First-principles data

Crystal; Case; Method; Remark; Result
non-crystalline SiOCN with 11 atom % H (represented by Si40O40N18C10H14); reaction Si-N + H2 → Si-H + H-N of one molecule with one Si-N bond, at one 1.73 Å bond picked for a low transition state, with the attacked Si bonded to 2 O, 1 N and 1 C, and the leaving N to 3 Si at angles of 107° and 135° to the bond, at the transition state; r2SCAN+rVV10; "the glass is a bond-switching model; the highest of 2 saddles; the attacked bond doesn't fully break"; "magnitude of the imaginary frequency with all other glass atoms fixed 162 1/cm; distance between the attacked Si and the leaving N 1.88 Å; Si–H distance (attacked atom to the molecule's attacking atom) 1.85 Å; distance between the attacking H of the molecule and the transferred H 1.78 Å; separation between the departing nitrogen and the hydrogen being transferred 1.03 Å"
Si40C44H60 model of a-SiC:H at 42 at% H; reaction Si-Si + H2O → Si-OH + H-Si of one molecule with one Si-Si bond, at one 2.49 Å bond picked for a low product, with the attacked Si bonded to 1 H, 2 C and 1 Si, and the leaving Si to 3 C and 1 Si at angles of 98°, 107° and 135° to the bond, at the transition state; r2SCAN+rVV10; the glass is a bond-switching model; "magnitude of the imaginary frequency with all other glass atoms fixed 77 1/cm; Si···Si separation between the attacked centre and the departing atom 2.88 Å; distance of the molecule's oxygen atom from the attacked silicon atom 2.17 Å; separation of the migrating hydrogen from the molecule-derived oxygen 0.97 Å; separation between the departing silicon and the hydrogen being transferred 3.12 Å"
OSG (SiCOH) with two methyl groups per three Si atoms (modeled as Si27C18O45H54); reaction Si-CH3 + HF → Si-F + CH4 of one molecule with one Si-CH3 bond, TS structure, single representative site, starting from Si-C length 1.83 Å, attacked Si coordination 3 O + 1 C, leaving C coordination 3 H + 1 Si, angles at C of 110, 110 and 113 deg to the bond; r2SCAN+rVV10; the glass is a bond-switching model; "magnitude of the imaginary frequency with all other glass atoms fixed 633 1/cm; distance between the attacked Si and the leaving C 2.06 Å; distance of the molecule's fluorine atom from the attacked silicon atom 1.97 Å; separation of the migrating hydrogen from the molecule-derived fluorine 1.26 Å; separation between the departing carbon and the hydrogen being transferred 1.28 Å"
non-crystalline SiBCN with 8 atom % H (represented by Si28B24N54C8H10); reaction B-C + NH3 → B-NH2 + H-C of one molecule with one B-C bond, at one 1.64 Å bond picked for a low transition state and for a low product, with the attacked B bonded to 1 N and 2 C, and the leaving C to 2 B and 2 Si at angles of 91°, 117° and 121° to the bond, at the transition state; r2SCAN+rVV10; the glass is a bond-switching model; "magnitude of the imaginary frequency with all other glass atoms fixed 1004 1/cm; distance between the attacked B and the leaving C 2.79 Å; distance of the molecule's nitrogen atom from the attacked boron atom 1.48 Å; separation of the migrating hydrogen from the molecule-derived nitrogen 1.21 Å; separation between the departing carbon and the hydrogen being transferred 1.71 Å"
hydrogenated amorphous SiCN with 39 atomic percent hydrogen (simulated as Si36N22C28H54); reaction Si-N + CH3OH → Si-OCH3 + H-N of one molecule with one Si-N bond, at one 1.79 Å bond picked for a low product, with the attacked Si bonded to 4 N, and the leaving N to 3 Si at angles of 112° and 127° to the bond, at the transition state; r2SCAN+rVV10; the glass is a bond-switching model; "magnitude of the imaginary frequency with all other glass atoms fixed 1521 1/cm; distance between the attacked Si and the leaving N 1.89 Å; distance of the molecule's oxygen atom from the attacked silicon atom 1.94 Å; separation of the migrating hydrogen from the molecule-derived oxygen 1.23 Å; separation between the departing nitrogen and the hydrogen being transferred 1.40 Å"
borosilicate glass with four B to 15 Si (modelled as Si30B8O72); reaction Si-O + H2O → Si-OH + H-O of one molecule with one Si-O bond, at one 1.63 Å bond picked as typical, with the attacked Si bonded to 4 O, and the leaving O to 2 Si at an angle of 124° to the bond, at the transition state; r2SCAN+rVV10; "the glass is a bond-switching model; a higher saddle may lie on the way"; "magnitude of the imaginary frequency with all other glass atoms fixed 350 1/cm; distance between the attacked Si and the leaving O 1.84 Å; distance of the molecule's oxygen atom from the attacked silicon atom 1.80 Å; separation of the migrating hydrogen from the molecule-derived oxygen 1.44 Å; separation between the departing oxygen and the hydrogen being transferred 1.07 Å"